First-principles data

| Crystal | System | Theory | Remark | Result |
|---|---|---|---|---|
| a-In2O3 | In atom (bonded to 5 O and 1 H; to 6 O without the defect; 1.91 Å from the defect) at an O vacancy holding one H (charge +1; as H on metal; the missing O was bonded to 3 In; nearest metals In at 1.9 Å, In at 2.0 Å, In at 2.9 Å, In at 3.6 Å and In at 3.7 Å) | LAK on r2SCAN geometries | such values missed their lab check, which had only other elements; a learned potential made the glass | quadrupole coupling C_Q of ¹¹⁵In 148 MHz |
| amorphous InGaZnO4 generated with a cooling rate of 270 K/ps | In atom (bonded to 6 O; 2.67 Å from the defect) at interstitial H (charge -1; as a hydroxyl; nearest metals Zn at 2.6 Å, In at 2.7 Å, In at 2.7 Å, In at 2.7 Å and In at 2.9 Å) | HSE06 on r2SCAN geometries | such values missed their lab check, which had only other elements; a learned potential made the glass; it may ionize in a larger cell; metals trap two of the electrons, and in HSE06 such forms are almost never as stable as charge +1 | quadrupole coupling C_Q of ¹¹⁵In 287 MHz |
| amorphous In-Ga-Zn-O (In:Ga:Zn = 5:1:3) | In atom (bonded to 5 O; to 6 O without the defect; 3.20 Å from the defect) at interstitial H (charge -1; as a hydroxyl; nearest metals Zn at 2.6 Å, In at 2.8 Å, In at 2.9 Å, In at 3.1 Å and In at 3.1 Å) | HSE06 on r2SCAN geometries | such values missed their lab check, which had only other elements; a learned potential made the glass; metals trap two of the electrons, and in HSE06 such forms are almost never as stable as charge +1; includes a lasting rearrangement of the glass | quadrupole coupling C_Q of ¹¹⁵In -343 MHz |
| amorphous In-Ga-Zn-O (In:Ga:Zn = 10:1:1) | In atom (bonded to 5 O at 2.10 to 2.18 Å) (the highest in coupling of 3 such), defect-free, quenched sample 2 | HSE06 on r2SCAN geometries | such values missed their lab check, which had only other elements; a learned potential made the glass | quadrupole coupling C_Q of ¹¹⁵In 193 MHz |
| amorphous In-Ga-O with In:Ga = 1:1 | In atom (bonded to 5 O at 2.03 to 2.27 Å), defect-free, quenched sample 2 | r2SCAN meta-GGA | such values missed their lab check, which had only other elements; a learned potential made the glass; the sign means little, as η is near 1 | quadrupole coupling C_Q of ¹¹⁵In 208 MHz; field-gradient asymmetry η 0.99 |
| amorphous In-Ga-Zn-O (In:Ga:Zn = 4:2:3) | In atom (bonded to 5 O at 2.05 to 2.25 Å), defect-free, quenched sample 1 | r2SCAN meta-GGA | such values missed their lab check, which had only other elements; a learned potential made the glass | quadrupole coupling C_Q of ¹¹⁵In -218 MHz; field-gradient asymmetry η 0.47 |